H_i in a-In-W-O (In:W = 5:1), 165-atom model no. 6, EF = E_CBM, chemical potential from ½H2 by HSE06 (remark: a learned potential made the glass; not checked against measurements) => formation energy at the most stable site in charge state +1 -1.03 eV, formation energy at the most stable site in charge state -1 (hydride only at charge -1) 0.42 eV
amorphous Ga-Zn oxide (Ga:Zn = 1:2), O atom (neighbours Zn at 1.85 Å (which has 3 O), Zn at 1.94 Å (4 O), Zn at 1.99 Å (5 O), Zn at 2.48 Å (5 O)), defect-free, quenched sample 4 by r²SCAN (remark: not checked against measurements; a learned potential made the glass) => initial-state O 1s core-level binding energy shift relative to the O average in the defect-free film 0.00 eV
Dy2O3 (Ia-3), As on O's site by DD-RSH-CAM => nearest-neighbour As–O distance, charge state +7 1.70 Å, Δr(As) from the lattice site, q = +7 2.25 Å
oxidation of the Si-C bond in Si(OSiH3)(OH)2-CH3 (a low-k organosilicate cluster model) by HO2⁻ in aqueous solution, microsolvated by 3 additional H2O, c(etchant) = 1 mol/L, oxidation in multiple steps by ωB97M-V/C-PCM//B3LYP-D4 (remark: this method missed its lab check; probably too high, as this functional overestimates saddles with a long O-O bond) => Gibbs energy of the second transition state relative to the separated reactants, C–O forms, Si–C breaks, O–O breaks and H transfer, 25 °C 110.7 kJ/mol